Computed values

a-SiO2 (4.1 OH/nm²), full inhibitor layer of HCOOH (bound by HCOOH + OH* → CHO2* + H2O), 1.45 nm² cell, 4.1 molecules per nm² / rev-vdW-DF2//r2SCAN+rVV10 (remark: r2SCAN+rVV10 missed its lab check on layers' densities and losses; one patch of a glass that a learned potential made; the full layer is unfavourable at 200 °C and 100 Pa; the slab has a lower form) / mean energy of reaction per molecule: 0.28 eV / reaction energy for reinstating the most weakly bound molecule in the layer: 0.43 eV